Relaxed structures from a DFT study of a Si dangling bond (backed by two Si and one Ge) near the interface of SiO2 on Si0.75Ge0.25(110) strained to Si

They can include metastable forms and reference structures, such as a clean host or a free molecule. Learned potentials proposed many of the starting structures, and made any amorphous part.

A reaction's end (Ge24H6O73Si128, charge +1, net moment 1 μB), relaxed in r2SCAN:
231
Lattice="10.8886 0 0 0 11.5491 0 -0.1192 0.8476 31.2664" pbc="T T T"
Si 1.495 4.119 0.529
Si 1.496 0.328 0.586
Si 7.949 2.142 0.625
Si 2.863 6.045 0.641
Si 7.996 6.119 0.579
Si 1.463 7.912 0.611
Si 2.896 2.231 0.712
Si 2.734 9.885 0.663
Si 6.628 0.214 0.841
Si 6.766 4.153 0.779
Si 6.709 8.052 0.81
Si 8.087 9.945 0.781
Si 9.507 2.207 2.446
Si 0.019 4.128 2.443
Si 9.505 6.039 2.445
Si 0.018 0.304 2.492
Ge 0.036 7.959 2.553
Si 9.547 9.928 2.602
Si 3.963 6.106 2.708
Si 3.962 9.861 2.675
Si 5.367 0.153 2.784
Si 3.859 1.907 2.786
Ge 5.645 4.476 2.782
Ge 5.416 7.993 2.78
H 4.95 2.988 3.054
Si 8.164 2.196 4.446
Si 1.273 4.161 4.484
Si 8.253 6.09 4.503
Si 1.21 0.24 4.551
Si 6.785 0.292 4.628
Si 2.661 6.041 4.633
Si 1.293 7.941 4.612
Ge 2.648 9.889 4.639
Ge 8.198 9.914 4.593
Ge 2.563 2.179 4.706
Si 6.932 4.171 4.729
Si 6.829 7.959 4.674
Si 10.836 0.238 6.521
Ge 9.458 2.171 6.479
Ge -0.021 4.148 6.499
Si 4.083 6.052 6.521
Si 9.517 6.1 6.489
Si 5.462 0.252 6.57
Ge 4.089 2.204 6.603
Si 5.466 4.154 6.568
Si -0.015 7.99 6.562
Si 5.44 7.976 6.575
Si 4.082 9.898 6.567
Si 9.502 9.884 6.587
Ge 8.124 6.063 8.433
Ge 1.344 0.271 8.475
Si 6.791 0.265 8.501
Si 2.703 2.223 8.54
Si 8.123 2.19 8.473
Si 1.336 4.108 8.485
Si 6.775 4.103 8.506
Ge 2.716 6.053 8.487
Si 1.343 8.003 8.489
Si 6.748 8.005 8.533
Si 2.741 9.88 8.508
Si 8.142 9.896 8.507
Si 9.49 2.189 10.398
Si -0.012 4.087 10.415
Si 4.075 6.086 10.443
Ge 9.544 6.063 10.41
Si 0.018 8.021 10.441
Si 9.514 9.901 10.421
Si -0.034 11.822 10.444
Si 4.013 2.203 10.475
Ge 5.416 4.126 10.471
Si 5.427 7.987 10.485
Si 4.037 9.866 10.477
Ge 5.407 11.817 10.456
Si 8.135 2.193 12.328
Si 2.678 2.189 12.403
Si 1.319 4.103 12.359
Si 6.785 4.095 12.423
Ge 2.676 6.065 12.365
Ge 8.135 6.055 12.395
Si 1.309 8.021 12.417
Si 6.745 7.994 12.44
Si 2.707 9.902 12.424
Ge 8.163 9.9 12.394
Si 1.344 11.807 12.367
Si 6.779 11.836 12.41
Si 4.057 2.173 14.313
Ge 9.521 2.218 14.261
Si 5.426 4.073 14.342
Si 0.008 4.153 14.304
Ge 4.101 6.067 14.342
Si 9.531 6.064 14.318
Si 5.419 11.827 14.33
Si -0.027 7.982 14.364
Si 5.426 8.035 14.399
Si 4.032 9.921 14.395
Si 9.488 9.867 14.382
Ge 0.016 11.783 14.357
Si 1.456 4.099 16.163
Ge 8.08 6.055 16.208
Si 2.777 2.168 16.271
Ge 8.202 2.194 16.279
Si 6.741 4.092 16.279
Si 2.727 6.035 16.274
Si 8.08 9.91 16.267
Si 1.352 11.849 16.346
Si 6.756 11.829 16.261
Ge 1.307 7.974 16.374
Si 6.695 8.02 16.391
Si 2.711 9.924 16.383
Si 0.19 4.195 18.083
Si 9.519 5.942 18.066
Si 4.11 2.181 18.225
Si 9.667 2.326 18.191
Si 4.033 5.993 18.215
Si 9.412 9.969 18.179
Si 5.453 11.801 18.219
Si 5.439 4.11 18.251
Si 10.668 7.975 18.263
Si -0.034 11.811 18.276
Si 5.29 7.947 18.367
Si 4.005 9.975 18.386
H 3.182 2.167 19.395
O 8.62 2.753 19.392
O 8.595 5.507 19.366
O 1.049 4.34 19.499
O 6.442 11.744 19.536
O 6.381 4.11 19.612
O 3.097 6.001 19.569
O 8.521 10.098 19.564
O 0.858 11.583 19.641
O 6.108 7.682 19.794
O 3.129 10.269 19.763
Si 7.962 4.13 19.948
Si 1.913 5.343 20.442
Si 0.281 7.928 20.546
Si 7.427 10.867 20.467
Si 1.78 10.649 20.594
O 1.008 6.548 21.026
O 1.083 9.256 21.023
H 9.843 7.967 21.191
Si 6.108 8.201 21.321
O 6.641 9.729 21.309
O 8.282 4.13 21.506
O 8.099 11.897 21.514
O 2.517 4.517 21.679
O 4.624 8.224 21.988
O 1.99 11.467 21.961
O 6.988 7.224 22.291
O 3.133 2.108 22.598
O 4.976 4.003 22.586
Si 3.382 3.7 22.743
Si 7.72 0.847 23.004
O 6.628 2.029 23.002
Si 8.748 4.612 22.954
O 9.197 6.177 23.015
Si 2.116 0.987 23.164
O 9.999 3.738 23.458
Si 8.104 7.287 23.478
O 0.74 1.702 23.636
Si 6.109 3.427 23.606
Si 4.444 8.345 23.594
O 8.417 8.881 23.665
O 9.058 1.291 23.767
O 7.397 4.382 23.841
O 7.036 11.185 23.794
O 3.192 9.274 23.974
Si 10.24 2.301 24.17
O 4.134 6.868 24.208
O 5.812 8.948 24.236
O 2.955 4.065 24.275
Si 7.224 9.726 24.411
O 2.707 11.782 24.477
H 0.374 9.228 24.725
O 0.785 10.086 24.841
O 7.821 6.857 25.038
Si 2.387 10.269 24.967
O 5.365 3.276 25.05
Si 3.921 3.811 25.559
Si 3.629 6.702 25.74
O 10.15 2.537 25.783
O 2.024 6.961 25.845
O 7.566 9.929 25.981
O 10.301 7.164 26.091
O 9.087 4.89 26.318
O 4.027 5.244 26.317
Si 8.823 6.483 26.254
O 3.285 2.703 26.536
O 2.865 10.018 26.505
H 6.627 12.265 26.477
O 4.39 7.849 26.577
Si 9.478 3.447 26.935
Si 0.812 7.049 26.904
Si 6.745 10.904 26.997
O 5.296 10.275 27.25
Si 4.063 9.266 27.285
O 8.136 2.818 27.61
O 8.157 7.039 27.615
O 1.385 1.33 27.784
Si 2.654 2.309 27.949
O 0.871 5.783 27.887
O 1.006 8.324 27.867
O 10.476 3.597 28.209
O 7.473 10.925 28.446
O 9.868 12.056 28.528
O 2.173 3.652 28.73
O 9.676 9.454 28.688
Si 0.786 4.484 28.812
O 3.826 8.845 28.844
O 3.727 1.525 28.881
Si 0.54 12.142 28.939
Si 7.475 3.364 28.98
O 7.416 4.967 28.973
Si 7.457 6.57 28.976
Si 0.35 9.201 29.03
O 5.946 2.865 29.065
O 5.948 7.154 29.078
O 1.109 10.633 29.12
Si 8.933 10.842 29.07
Si 4.775 7.979 29.832
Si 4.816 2.107 29.914
O 8.315 2.889 30.303
O 8.364 7.038 30.257
O 0.65 1.347 30.377
O 0.536 4.882 30.368
O 0.468 8.526 30.498
O 3.836 6.943 30.665
O 8.876 10.928 30.684
O 5.509 0.934 30.787
O 5.501 9.014 30.845
H 3.578 10.755 30.808
O 4.057 3.127 30.931

A reaction's end (Ge24H6O73Si128, charge +1, net moment 1 μB), relaxed in HSE06:
231
Lattice="10.8886 0 0 0 11.5491 0 -0.1192 0.8476 31.2664" pbc="T T T"
Si 1.511 4.097 0.543
Si 1.5 0.324 0.629
Si 7.935 2.168 0.643
Si 7.966 6.083 0.632
Si 2.865 6.04 0.674
Si 1.467 7.904 0.655
Si 2.73 9.883 0.716
Si 2.904 2.206 0.779
Si 6.685 4.141 0.843
Si 6.708 8.04 0.843
Si 8.065 9.943 0.802
Si 6.627 0.227 0.86
Si 0.005 0.305 2.508
Si 9.497 2.208 2.46
Si 0.02 4.123 2.451
Si 9.494 6.028 2.464
Ge 0.015 7.952 2.572
Si 9.538 9.931 2.613
Si 4.027 6.053 2.711
Si 3.987 9.912 2.702
Si 5.346 0.25 2.791
Si 4.048 2.188 2.793
Ge 5.408 4.126 2.818
Ge 5.395 7.995 2.8
Si 1.232 0.276 4.54
Si 8.162 2.193 4.46
Si 1.281 4.17 4.481
Si 8.205 6.044 4.489
Si 6.783 0.296 4.619
Ge 2.611 2.2 4.647
Si 2.669 6.048 4.6
Si 1.296 7.949 4.61
Ge 2.646 9.901 4.644
Ge 8.188 9.904 4.596
Si 6.859 4.136 4.666
Si 6.825 7.95 4.675
Si 10.853 0.239 6.508
Ge 9.463 2.175 6.475
Ge -0.018 4.148 6.489
Si 4.079 6.049 6.5
Si 9.495 6.098 6.459
Si -0.023 7.979 6.55
Si 5.462 0.256 6.561
Ge 4.074 2.214 6.59
Si 5.472 4.145 6.555
Si 5.437 7.969 6.572
Si 4.082 9.905 6.568
Si 9.509 9.894 6.578
Ge 8.128 6.06 8.418
Ge 1.341 0.275 8.47
Si 6.789 0.271 8.489
Si 2.704 2.219 8.532
Si 8.129 2.187 8.465
Si 1.331 4.114 8.478
Si 6.772 4.107 8.49
Ge 2.72 6.05 8.469
Si 1.333 8.005 8.478
Si 6.746 8.015 8.526
Si 2.741 9.871 8.503
Si 8.149 9.896 8.496
Si 9.486 2.192 10.39
Si -0.01 4.081 10.407
Si 4.074 6.094 10.428
Ge 9.542 6.069 10.397
Si 0.021 8.021 10.433
Si 9.509 9.906 10.414
Si -0.033 11.818 10.439
Ge 5.408 11.812 10.445
Si 4.007 2.208 10.467
Ge 5.419 4.122 10.458
Si 5.433 7.986 10.48
Si 4.03 9.868 10.472
Si 8.135 2.192 12.318
Si 1.318 4.106 12.349
Si 2.679 2.185 12.395
Si 6.781 4.1 12.414
Ge 2.679 6.065 12.352
Ge 8.137 6.053 12.383
Si 1.306 8.028 12.408
Si 6.741 8 12.438
Si 2.71 9.899 12.422
Ge 8.163 9.899 12.388
Si 1.342 11.81 12.357
Si 6.773 11.843 12.404
Ge 9.521 2.224 14.249
Si 4.055 2.175 14.3
Si 5.425 4.07 14.328
Si 0.013 4.155 14.295
Ge 4.101 6.072 14.334
Si 9.532 6.07 14.307
Ge 0.019 11.78 14.348
Si 5.419 11.826 14.324
Si -0.024 7.982 14.354
Si 5.43 8.037 14.398
Si 4.031 9.924 14.39
Si 9.484 9.868 14.378
Si 1.461 4.102 16.15
Ge 8.076 6.058 16.191
Si 2.782 2.17 16.258
Ge 8.204 2.194 16.268
Si 6.741 4.094 16.257
Si 2.729 6.037 16.266
Si 8.078 9.91 16.261
Si 6.756 11.83 16.251
Si 1.358 11.853 16.332
Ge 1.303 7.977 16.368
Si 6.69 8.025 16.393
Si 2.711 9.925 16.374
Si 9.518 5.942 18.048
Si 0.195 4.201 18.069
Si 4.119 2.181 18.204
Si 9.674 2.332 18.177
Si 5.448 4.106 18.227
Si 4.039 5.987 18.204
Si 9.411 9.979 18.171
Si 5.454 11.797 18.208
Si 10.656 7.978 18.252
Si -0.029 11.817 18.257
Si 5.283 7.948 18.373
Si 4 9.979 18.379
O 8.597 5.5 19.341
H 3.192 2.172 19.373
O 8.637 2.756 19.38
O 1.049 4.346 19.481
O 6.438 11.734 19.522
O 6.394 4.1 19.578
O 3.111 5.973 19.555
O 8.531 10.125 19.556
O 0.862 11.594 19.617
O 3.125 10.288 19.747
O 6.091 7.685 19.798
Si 7.969 4.128 19.932
Si 1.918 5.339 20.43
Si 0.285 7.93 20.532
Si 7.426 10.872 20.463
Si 1.775 10.661 20.578
O 1.025 6.558 20.994
O 1.083 9.263 20.982
H 9.856 7.962 21.188
Si 6.113 8.2 21.329
O 6.651 9.723 21.29
O 8.277 4.136 21.487
O 8.078 11.908 21.51
O 2.505 4.517 21.672
O 1.96 11.472 21.947
O 4.637 8.228 22.002
O 6.998 7.228 22.291
O 3.086 2.109 22.579
O 4.951 3.975 22.573
Si 3.358 3.691 22.739
Si 8.725 4.606 22.944
Si 7.703 0.838 23.009
O 6.614 2.019 23.015
O 9.185 6.165 23.011
Si 2.08 0.986 23.157
O 9.959 3.718 23.452
Si 8.106 7.28 23.49
O 0.705 1.693 23.634
Si 6.085 3.42 23.602
Si 4.455 8.348 23.608
O 8.426 8.871 23.663
O 9.037 1.272 23.777
O 7.364 4.388 23.812
O 7.02 11.164 23.776
O 3.224 9.303 23.977
Si 10.21 2.292 24.178
O 4.111 6.881 24.216
O 5.835 8.92 24.244
O 2.941 4.059 24.267
Si 7.237 9.717 24.41
O 2.685 11.789 24.462
H 0.394 9.208 24.819
O 0.803 10.072 24.833
O 5.345 3.28 25.044
Si 2.398 10.277 24.97
O 7.84 6.855 25.051
Si 3.9 3.81 25.556
Si 3.612 6.708 25.749
O 10.122 2.541 25.785
O 2.01 6.966 25.863
O 7.597 9.939 25.967
O 10.298 7.155 26.137
O 9.072 4.888 26.339
O 4.009 5.244 26.305
Si 8.818 6.481 26.288
H 6.665 0.721 26.481
O 3.265 2.7 26.524
O 2.884 10.031 26.502
O 4.376 7.849 26.586
Si 0.813 7.045 26.94
Si 9.472 3.448 26.953
Si 6.775 10.905 26.99
O 5.322 10.275 27.203
Si 4.083 9.279 27.281
O 8.144 2.813 27.641
O 8.142 7.039 27.642
O 1.394 1.315 27.815
O 0.894 5.782 27.915
O 1.009 8.321 27.897
Si 2.663 2.297 27.951
O 10.492 3.602 28.203
O 7.497 10.904 28.436
O 9.885 12.041 28.569
O 2.185 3.641 28.723
O 9.691 9.445 28.736
O 3.759 1.512 28.849
Si 0.804 4.472 28.824
O 3.864 8.888 28.844
Si 7.472 3.367 29.004
O 7.392 4.963 28.954
Si 7.433 6.56 28.999
Si 0.557 12.131 28.976
O 5.952 2.853 29.104
O 5.928 7.15 29.095
Si 0.365 9.196 29.069
Si 8.941 10.832 29.096
O 1.124 10.623 29.153
Si 4.768 7.994 29.847
Si 4.812 2.082 29.926
O 8.321 2.928 30.328
O 8.317 6.995 30.302
O 0.675 1.332 30.41
O 0.559 4.86 30.379
O 0.49 8.523 30.533
O 3.785 6.99 30.658
O 8.843 10.926 30.703
O 5.513 0.921 30.805
O 4.005 3.062 30.931
O 5.509 8.999 30.872
H 3.569 10.752 30.856
H 5.582 5.03 31.004

A reaction's end (Ge24H6O73Si128, charge +1, net moment 1 μB), relaxed in HSE06:
231
Lattice="10.8886 0 0 0 11.5491 0 -0.1192 0.8476 31.2664" pbc="T T T"
Si 1.512 4.083 0.54
Si 1.516 0.334 0.616
Si 7.982 2.074 0.648
Si 8.136 5.773 0.636
Si 1.474 7.905 0.631
Si 2.851 6.029 0.678
Si 2.726 9.889 0.712
Si 2.925 2.215 0.773
Si 8.127 9.966 0.794
Si 6.615 0.194 0.875
Si 6.698 3.99 0.855
Si 6.522 8.292 0.886
H 7.09 6.828 1.181
Si 0.035 0.296 2.512
Si 9.515 2.182 2.48
Si 0.059 4.083 2.469
Si 9.574 5.998 2.505
Ge 0.049 7.956 2.563
Si 9.562 9.92 2.629
Si 4.002 6.051 2.71
Si 3.911 9.971 2.739
Si 5.339 0.259 2.806
Si 4.039 2.192 2.798
Ge 5.398 4.136 2.809
Ge 5.28 8.055 2.857
Si 8.163 2.187 4.469
Si 1.296 4.15 4.511
Si 8.196 6.04 4.481
Si 1.219 0.283 4.57
Si 6.783 0.291 4.629
Si 2.67 6.041 4.619
Si 1.301 7.938 4.624
Ge 8.187 9.91 4.6
Ge 2.621 2.193 4.669
Si 6.865 4.124 4.659
Si 6.825 7.954 4.655
Ge 2.61 9.919 4.693
Si 10.835 0.254 6.526
Ge 9.452 2.177 6.494
Ge 10.86 4.154 6.501
Si 4.087 6.041 6.51
Si 9.487 6.093 6.461
Si 5.464 0.254 6.574
Ge 4.086 2.205 6.607
Si 5.474 4.145 6.557
Si 5.439 7.969 6.566
Si 10.856 7.979 6.553
Si 4.088 9.898 6.581
Si 9.511 9.89 6.583
Ge 8.12 6.063 8.423
Ge 1.344 0.268 8.476
Si 6.794 0.264 8.499
Si 2.699 2.223 8.537
Si 8.117 2.193 8.479
Si 1.333 4.109 8.483
Si 6.771 4.104 8.497
Ge 2.717 6.052 8.476
Si 1.336 7.997 8.476
Si 6.747 8.008 8.523
Si 2.738 9.872 8.509
Si 8.145 9.897 8.499
Si 9.489 2.188 10.395
Si -0.012 4.085 10.411
Si 4.075 6.09 10.433
Ge 9.547 6.064 10.396
Si 0.019 8.022 10.43
Si 9.515 9.9 10.411
Si -0.037 11.82 10.44
Ge 5.401 11.815 10.449
Si 4.008 2.203 10.469
Ge 5.411 4.127 10.461
Si 5.428 7.989 10.477
Si 4.033 9.861 10.475
Si 8.134 2.193 12.32
Si 1.32 4.102 12.35
Si 2.675 2.187 12.394
Si 6.784 4.093 12.41
Ge 2.674 6.068 12.354
Ge 8.134 6.055 12.381
Si 1.307 8.024 12.405
Si 6.743 7.994 12.431
Si 2.707 9.901 12.419
Ge 8.162 9.9 12.383
Si 1.345 11.805 12.357
Si 6.777 11.837 12.402
Ge 9.524 2.219 14.25
Si 4.058 2.171 14.296
Si 5.424 4.071 14.323
Si 0.011 4.155 14.293
Ge 4.104 6.069 14.33
Si 9.535 6.066 14.3
Si -0.026 7.983 14.349
Ge 0.017 11.78 14.345
Si 5.419 11.827 14.319
Si 5.428 8.038 14.391
Si 4.033 9.922 14.385
Si 9.487 9.864 14.372
Si 1.464 4.1 16.145
Ge 8.077 6.058 16.184
Si 6.756 11.827 16.248
Si 2.782 2.168 16.252
Ge 8.202 2.194 16.267
Si 6.744 4.091 16.252
Si 2.731 6.037 16.263
Si 8.078 9.911 16.254
Si 1.359 11.85 16.329
Ge 1.307 7.974 16.358
Si 6.692 8.023 16.386
Si 2.712 9.925 16.368
Si 9.521 5.941 18.039
Si 0.195 4.2 18.061
Si 4.12 2.18 18.199
Si 9.675 2.332 18.173
Si 5.45 4.105 18.22
Si 4.043 5.984 18.2
Si 10.659 7.979 18.241
Si 9.413 9.978 18.162
Si 5.452 11.795 18.204
Si -0.029 11.817 18.253
Si 5.285 7.946 18.365
Si 4 9.976 18.372
O 8.6 5.504 19.336
H 3.195 2.175 19.369
O 8.648 2.758 19.389
O 1.048 4.346 19.478
O 8.531 10.119 19.549
O 6.431 11.727 19.525
O 6.398 4.097 19.573
O 3.118 5.968 19.556
O 0.858 11.594 19.619
O 3.122 10.28 19.745
O 6.092 7.685 19.798
Si 7.972 4.131 19.923
Si 1.917 5.34 20.421
Si 0.285 7.929 20.519
Si 7.428 10.867 20.454
Si 1.772 10.656 20.572
O 1.028 6.559 20.991
O 1.076 9.263 20.988
H 9.856 7.954 21.18
Si 6.112 8.203 21.323
O 6.663 9.721 21.299
O 8.273 4.152 21.483
O 8.085 11.902 21.505
O 2.497 4.518 21.672
O 1.962 11.464 21.948
O 4.633 8.242 21.995
O 6.98 7.231 22.308
O 3.09 2.107 22.578
O 4.95 3.981 22.57
Si 3.356 3.691 22.73
Si 8.722 4.613 22.939
Si 7.705 0.841 22.995
O 6.618 2.024 22.998
O 9.178 6.173 23.031
Si 2.082 0.984 23.148
O 9.959 3.725 23.448
Si 8.091 7.283 23.5
O 0.707 1.694 23.628
Si 6.087 3.421 23.589
Si 4.445 8.355 23.597
O 8.413 8.873 23.678
O 9.036 1.278 23.771
O 7.364 4.389 23.813
O 7.019 11.176 23.777
O 3.204 9.294 23.976
Si 10.211 2.296 24.164
O 4.109 6.883 24.203
O 2.942 4.054 24.264
O 5.814 8.939 24.25
Si 7.221 9.728 24.408
O 2.685 11.792 24.463
H 0.415 9.212 24.667
O 0.801 10.062 24.873
O 5.351 3.273 25.035
Si 2.398 10.281 24.969
O 7.825 6.862 25.068
Si 3.91 3.808 25.544
Si 3.608 6.701 25.732
O 10.126 2.544 25.776
O 2.005 6.947 25.856
O 7.57 9.949 25.971
O 10.289 7.156 26.148
O 9.064 4.888 26.342
O 4.02 5.243 26.293
Si 8.812 6.48 26.292
O 3.282 2.709 26.532
O 2.902 10.046 26.5
H 6.586 12.263 26.483
O 4.367 7.842 26.577
Si 9.48 3.449 26.943
Si 0.812 7.051 26.933
Si 6.749 10.905 26.998
Si 4.071 9.26 27.286
O 5.327 10.235 27.285
O 8.155 2.817 27.645
O 8.145 7.02 27.667
O 1.414 1.33 27.817
O 0.887 5.804 27.934
O 1.024 8.335 27.878
Si 2.676 2.318 27.957
O 10.502 3.607 28.192
O 7.508 10.939 28.427
O 9.901 12.054 28.556
O 2.191 3.662 28.728
O 9.701 9.454 28.704
Si 0.804 4.483 28.825
O 3.83 8.828 28.844
O 3.77 1.544 28.869
Si 7.513 3.343 29.028
Si 7.424 6.543 29.013
Si 0.375 9.207 29.047
Si 0.57 12.144 28.971
O 5.982 2.866 29.12
O 7.476 4.949 29.055
O 5.902 7.078 29.074
O 1.134 10.634 29.146
Si 8.956 10.842 29.067
Si 4.753 7.936 29.822
Si 4.832 2.105 29.938
O 8.363 2.849 30.332
O 8.251 7.066 30.347
O 0.674 1.344 30.405
O 0.542 4.857 30.383
O 0.486 8.531 30.512
O 3.82 6.949 30.694
O 8.862 10.91 30.68
O 5.517 0.921 30.805
O 5.556 8.962 30.799
O 4.055 3.105 30.948
H 3.607 10.741 30.887
